First-principles data

Q: What does hybrid DFT (HSE06) give for a Lu_{Hf}-Y_{Hf} pair in monoclinic HfO2 [P21/c, no. 14] (charge -1, spin 1/2, about C1 symmetry, nucleus: Hf with 7 O at 2.04 to 2.26 Å, 3.91 Å from the atom with the most spin) (remark: this charge is never the stable one; the isotropic part lacks core polarization)?
A: The ¹⁷⁷Hf isotropic hyperfine parameter a_iso is -2.65 MHz and the dipolar ¹⁷⁷Hf hyperfine coupling constant T (A∥ = a_iso + 2T) is -0.05 MHz.